Calculated properties

crystal & space group & case & method & remark & formation energy relative to the most stable H site in the extreme V-rich limit, where a native defect has zero formation energy [eV] & formation energy relative to the most stable H site in the extreme Si-rich limit, where a native defect has zero formation energy [eV] & formation energy above that of the most favorable H site, for chemical potentials at the middle of their allowed range [eV] \\
\hline
VSi2 & P6222, no. 180 & v_V–H_i & DFT-r2SCAN & not checked against measurements & 3.05 & 0.00 & 1.29 \\